DFT results

According to N12, a cadmium-on-niobium substitution in NbAs (space group I4₁md) (sublattice concentration 1/18) (remark: doubtful) has a substitution energy of 3.81 eV.
According to hybrid DFT (HSE06), Pb substituting for Li in LiCdPSe4 (space group I-4) (1 in 5) (remark: doubtful: it includes the strain energy of another functional's geometry) has a substitution energy of 3.47 eV.
According to r2SCAN+rVV10, an aluminum-on-cobalt substitution (8-fold site) in Co₅Si₃ (space group P6₃/mcm) (sublattice concentration 1/20) (remark: doubtful: it includes the strain energy of another functional's geometry) has a substitution energy of 0.54 eV.
At the DFT (PBEsol) level, a chromium-on-indium substitution (11-fold site) in Ni₂In₃ (space group P3̄m1) (sublattice concentration 1/18) shows a substitution energy of 1.51 eV.
At the MS1 level, Si substituting for As (site 2 of 6) in In7PAs6 (space group P1) (1 in 12) (remark: doubtful: it includes the strain energy of another functional's geometry) shows a substitution energy of 1.75 eV.
At the MACE-MPA-0 (machine-learned potential) level, C substituting for B in Fe7B3 (space group P63mc) (1 in 12) shows a substitution energy of 1.05 eV.
According to hybrid DFT (HSE06), a cobalt-on-nickel substitution in Mo₃Ni (space group Pm3̄n) (sublattice concentration 1/8) has a substitution energy of 0.94 eV.
At the PET-OMAD-S (machine-learned potential) level, a platinum-on-palladium substitution (5-fold site) in La₂Pd₃ZnSn₄ (space group C222) (sublattice concentration 1/9) shows a substitution energy of -0.23 eV.
According to DFT (PBEsol), a cobalt-on-rhodium substitution (site 1 of 2) in Ca₂Rh₄NiB₄ (space group Fmmm) (sublattice concentration 1/12) has a substitution energy of 0.76 eV.
According to hybrid DFT (HSE06), a calcium-on-yttrium substitution in beta-Y₂Si₂O₇ (space group C2/m) (sublattice concentration 1/6) (remark: doubtful: it includes the strain energy of another functional's geometry) has a substitution energy of 4.92 eV.
According to BEEF-vdW, In substituting for Al (site 1 of 7) in GaAl7N7As (space group Pm) (1 in 14) has a substitution energy of 2.78 eV.
According to DFT (PBEsol), a zinc-on-indium substitution in Y₂ZrInC (space group P4/mmm) (sublattice concentration 1/6) has a substitution energy of 1.34 eV.
According to mBEEF, Ga substituting for Ge (4-fold site) in Ca2Pd4SnGe3 (space group C222) (1 in 9) (remark: doubtful: it includes the strain energy of another functional's geometry) has a substitution energy of -0.33 eV.
At the PET-OMat-S (machine-learned potential) level, a titanium-on-germanium substitution in GeBi₄Te₇ (space group P3̄m1) (sublattice concentration 1/4) (remark: doubtful: it includes the strain energy of another functional's geometry) shows a substitution energy of -0.78 eV.
At the DFT (r2SCAN) level, a chlorine-on-oxygen substitution in Zr₃O (space group R3̄c) (sublattice concentration 1/8) (remark: doubtful) shows a substitution energy of 4.80 eV.
At the r2SCAN+rVV10 level, a tin-on-arsenic substitution (site 6 of 6) in ordered In₀.₅Ga₀.₅P₀.₂₅As₀.₇₅ (space group Pm) (sublattice concentration 1/12) shows a substitution energy of 1.59 eV.
According to DFT (r2SCAN), a vanadium-on-titanium substitution (next to 2 As, 3 Ga and 10 Ti) in Ti₁₀Ga₃As₃ (space group P6̄2m) (sublattice concentration 1/20) has a substitution energy of 0.78 eV.
At the DFT (r2SCAN) level, a gallium-on-silicon substitution (site 5 of 5) in HfCo₂NiSi₅ (space group P3m1) (sublattice concentration 1/20) shows a substitution energy of 0.26 eV.
At the DFT (r2SCAN) level, a tellurium-on-antimony substitution (site 4 of 4) in ordered In₀.₇₅Al₀.₂₅Sb (space group R3m) (sublattice concentration 1/16) (remark: doubtful) shows a substitution energy of 0.17 eV.
At the DFT (r2SCAN) level, a germanium-on-aluminum substitution in Ta₂AuAl (space group P4/mmm) (sublattice concentration 1/8) shows a substitution energy of 0.55 eV.
At the DFT (PBEsol) level, an iridium-on-bismuth substitution in Ba₂BiTaO₆ (space group R3̄) (sublattice concentration 1/4) shows a substitution energy of 2.29 eV.
According to r2SCAN+D3(BJ)-ATM, an iridium-on-copper substitution in stannite-type Cu₂ZnGeS₄ (sublattice concentration 1/8) (remark: doubtful) has a substitution energy of 2.77 eV.
According to DFT (PBEsol), a lead-on-bismuth substitution in Cu₂BiO₄ (space group C2/c) (sublattice concentration 1/4) (remark: doubtful: it relaxed to a cell whose proportions differ from the given one's by over 8%) has a substitution energy of 0.80 eV.
According to hybrid DFT (HSE06), a tin-on-gallium substitution (site 2 of 3) in La₂CuGa₄Al₃ (space group C222) (sublattice concentration 1/12) has a substitution energy of 0.88 eV.